DFT results

Calculations on Mg3Fe2O7 (Cmc21) with r²SCAN+U yield an rms vibrational amplitude of Mg in the a direction at 298 K of 0.088 angstrom, an rms vibrational amplitude of Mg in the b direction at 298 K of 0.079 angstrom, a √⟨u_c²⟩ of Mg at 298 K of 0.077 angstrom, an rms vibrational amplitude of Fe in the a direction at 298 K of 0.062 angstrom, an rms vibrational amplitude of Fe in the b direction at 298 K of 0.060 angstrom and a √⟨u_c²⟩ of Fe at 298 K of 0.065 angstrom.
Calculations on BaAl2Se4 (Cccm) with r²SCAN+rVV10 yield an rms vibrational amplitude of Ba in the a direction at 298 K of 0.142 angstrom, an rms vibrational amplitude of Ba in the b direction at 298 K of 0.107 angstrom, a √⟨u_c²⟩ of Ba at 298 K of 0.108 angstrom, an rms vibrational amplitude of Al in the a direction at 298 K of 0.089 angstrom, an rms vibrational amplitude of Al in the b direction at 298 K of 0.114 angstrom and a √⟨u_c²⟩ of Al at 298 K of 0.116 angstrom.
With DFT-r2SCAN, we obtain for MgCd3O4 (Pmmm) an rms vibrational amplitude of Mg in the a direction at 298 K of 0.082 angstrom, an rms vibrational amplitude of Mg in the b direction at 298 K of 0.123 angstrom, a √⟨u_c²⟩ of Mg at 298 K of 0.081 angstrom, an rms vibrational amplitude of Cd in the a direction at 298 K of 0.076 angstrom, an rms vibrational amplitude of Cd in the b direction at 298 K of 0.072 angstrom and a √⟨u_c²⟩ of Cd at 298 K of 0.075 angstrom.
Calculations on SrZn5 (P6/mmm) with DFT-r2SCAN yield a √⟨u_c²⟩ of Sr at 298 K of 0.101 angstrom, a r.m.s. amplitude of thermal vibration of Sr transverse to the c-axis at T = 298 K of 0.094 angstrom, a √⟨u_c²⟩ of Zn at 298 K of 0.093 angstrom and a r.m.s. amplitude of thermal vibration of Zn transverse to the c-axis at T = 298 K of 0.115 angstrom.
Calculations on LiNbO3-type FeScO3 with r²SCAN+U yield a √⟨u_c²⟩ of Fe at 298 K of 0.066 angstrom, a r.m.s. amplitude of thermal vibration of Fe transverse to the c-axis at T = 298 K of 0.064 angstrom, a √⟨u_c²⟩ of Sc at 298 K of 0.066 angstrom, a r.m.s. amplitude of thermal vibration of Sc transverse to the c-axis at T = 298 K of 0.065 angstrom, a √⟨u_c²⟩ of O at 298 K of 0.075 angstrom and a r.m.s. amplitude of thermal vibration of O transverse to the c-axis at T = 298 K of 0.070 angstrom.
Calculations on Ta2FeB2 (P4/mbm) with DFT-r2SCAN yield a √⟨u_c²⟩ of Ta at 298 K of 0.045 angstrom, a r.m.s. amplitude of thermal vibration of Ta transverse to the c-axis at T = 298 K of 0.045 angstrom, a √⟨u_c²⟩ of Fe at 298 K of 0.059 angstrom, a r.m.s. amplitude of thermal vibration of Fe transverse to the c-axis at T = 298 K of 0.054 angstrom, a √⟨u_c²⟩ of B at 298 K of 0.059 angstrom and a r.m.s. amplitude of thermal vibration of B transverse to the c-axis at T = 298 K of 0.064 angstrom.
Calculations on Sr4CaS5 (I4/mmm) with r²SCAN+rVV10 yield a √⟨u_c²⟩ of Sr at 298 K of 0.089 angstrom, a r.m.s. amplitude of thermal vibration of Sr transverse to the c-axis at T = 298 K of 0.086 angstrom, a √⟨u_c²⟩ of Ca at 298 K of 0.090 angstrom, a r.m.s. amplitude of thermal vibration of Ca transverse to the c-axis at T = 298 K of 0.105 angstrom, a √⟨u_c²⟩ of S at 298 K of 0.090 angstrom and a r.m.s. amplitude of thermal vibration of S transverse to the c-axis at T = 298 K of 0.091 angstrom.
With DFT-r2SCAN, we obtain for Ba3Ru2O9 (R-3c) a √⟨u_c²⟩ of Ba at 298 K of 0.111 angstrom, a r.m.s. amplitude of thermal vibration of Ba transverse to the c-axis at T = 298 K of 0.093 angstrom, a √⟨u_c²⟩ of Ru at 298 K of 0.083 angstrom, a r.m.s. amplitude of thermal vibration of Ru transverse to the c-axis at T = 298 K of 0.076 angstrom, a √⟨u_c²⟩ of O at 298 K of 0.109 angstrom and a r.m.s. amplitude of thermal vibration of O transverse to the c-axis at T = 298 K of 0.105 angstrom.
Calculations on CuRhO2 (P63/mmc) with DFT-r2SCAN yield a √⟨u_c²⟩ of Cu at 298 K of 0.063 angstrom, a r.m.s. amplitude of thermal vibration of Cu transverse to the c-axis at T = 298 K of 0.122 angstrom, a √⟨u_c²⟩ of Rh at 298 K of 0.060 angstrom, a r.m.s. amplitude of thermal vibration of Rh transverse to the c-axis at T = 298 K of 0.055 angstrom, a √⟨u_c²⟩ of O at 298 K of 0.067 angstrom and a r.m.s. amplitude of thermal vibration of O transverse to the c-axis at T = 298 K of 0.073 angstrom.
With r²SCAN+rVV10, we obtain for titanium tetrafluoride (TiF4) (C2/c) an rms vibrational amplitude of Ti in the a direction at 298 K of 0.127 angstrom, an rms vibrational amplitude of Ti in the b direction at 298 K of 0.136 angstrom, a √⟨u_c²⟩ of Ti at 298 K of 0.106 angstrom, an rms vibrational amplitude of F in the a direction at 298 K of 0.143 angstrom, an rms vibrational amplitude of F in the b direction at 298 K of 0.161 angstrom and a √⟨u_c²⟩ of F at 298 K of 0.141 angstrom.
Calculations on CaS3O10 (P21/c) with DFT-r2SCAN yield an rms vibrational amplitude of O in the a direction at 298 K of 0.151 angstrom, an rms vibrational amplitude of O in the b direction at 298 K of 0.141 angstrom and a √⟨u_c²⟩ of O at 298 K of 0.144 angstrom.
With r²SCAN+U+rVV10, we obtain for VO(SeO3)·H2O (P-1) an rms vibrational amplitude of Se in the a direction at 298 K of 0.091 angstrom, an rms vibrational amplitude of Se in the b direction at 298 K of 0.096 angstrom, a √⟨u_c²⟩ of Se at 298 K of 0.079 angstrom, an rms vibrational amplitude of O in the a direction at 298 K of 0.118 angstrom, an rms vibrational amplitude of O in the b direction at 298 K of 0.115 angstrom and a √⟨u_c²⟩ of O at 298 K of 0.114 angstrom.